Compound	Symmetry	System	measured	Theory	Remark	Result
BaCrO₄	I4₁/a, tetragonal	(101) face, non-spin-polarized	-	r²SCAN	perhaps lowered by a distortion	surface energy γ 0.46 J/m^2
Cd2Sn2SbAs3	C2	-	-	the study of doping limits (r2SCAN+rVV10, against HSE06's band edges)	-	n-type doping limit below the CBM -0.67 eV; EF − EV at the p-type doping limit -0.06 eV; lower of the two doping limits, each measured into the gap from its band edge -0.67 eV
CsH₃Sr	Pm3̄m, cubic	-	-	r2SCAN+rVV10	-	ΔHf -0.50 eV per atom
La2Rh3Ge	R-3m	(01-12) surface	-	r²SCAN	-	work function 3.23 eV
LiPt₃	Pm3̄m, cubic	(111) face	-	r²SCAN	-	work function 4.90 eV
GaMg₂Ru	Fm3̄m, cubic	-	-	r²SCAN	-	calculated density 5.78 g/cm³; E_hull (compound itself excluded from the hull) 211 meV/atom; cohesive energy per atom 3.16 eV per atom; total density of states (TDOS) at EF 0.45 per eV per atom
wurtzite InP	P63mc	-	InP (F-43m): density = 4.787 g/cm³ (300 K), cohesive energy = 3.48 eV per atom	r2SCAN+rVV10	-	calculated density 4.75 g/cm³; E_hull (compound itself excluded from the hull) -247 meV/atom; cohesive energy per atom 3.44 eV per atom
CrHgO₄	Cmcm, orthorhombic	(112) face, non-spin-polarized	-	r²SCAN	-	IP 7.54 eV
F₄₈RhRu₈Sr₇	P1, triclinic	-	-	r2SCANh	-	ΔHf -2.78 eV per atom
ordered Ag₂Sn₀.₁₂₅Ge₀.₈₇₅O₃	P1, triclinic	(11̄1) face	-	r²SCAN	-	surface energy γ 0.69 J/m^2
Ti4Zn2O	C2/m	-	-	GGA-PBEsol	-	average volume per atom 13.8 A^3/atom
Pd3Au13	C2/m	(311) surface	-	r²SCAN	-	surface energy γ 1.01 J/m^2
InNSr	P4/nmm, tetragonal	-	-	r²SCAN	-	calculated density 5.75 g/cm³; E_hull (compound itself excluded from the hull) 32 meV/atom; cohesive energy per atom 3.60 eV per atom; total density of states (TDOS) at EF 0.16 per eV per atom
GeSe₂Sr₂Te₂	P2₁/m, monoclinic	-	-	r2SCAN+rVV10	-	average volume per atom 30.7 A^3/atom
K2Lu(CO3)(PO4)	P21/m	-	-	an estimate of Ce³⁺'s light (r2SCAN+U ΔSCF and a learned potential's force constants, scaled to measurement)	-	predicted energy of the 5d–4f luminescence of Ce³⁺ 3.77 eV
Ag₂LaPd	I4/mmm, tetragonal	(105) face	-	r²SCAN	-	surface energy γ 0.81 J/m^2